[transition-state theory on rev-vdW-DF2//r2SCAN+rVV10 (no better than guessing on published processes)] bare Cu(111) versus methylated amorphous SiO2 (a model of SiOCH), with 2.8 Si-CH3 and 1.4 OH per nm², initial uptake of bis(cyclopentadienyl)ruthenium after the inhibitor acetylacetone (enol) (100 Pa; a layer with a one-molecule gap in each cell wherever it stays), precursor at 10 Pa (remark: this method missed its lab check on sticking probabilities; first steps on ideal surfaces, not a film's selectivity; one patch of a glass that a learned potential made; the slab may have a lower form; this approach missed its lab check on selectivity; uptake on Cu(111) is rough; uptake on SiOCH may be too low): log10 of the uptake rate on Cu(111) over that on SiOCH (150 °C) = 14.1, log10 of the uptake rate on Cu(111) over that on SiOCH (250 °C) = 10.6, log10 of the uptake rate on Cu(111) over that on SiOCH (350 °C) = 8.5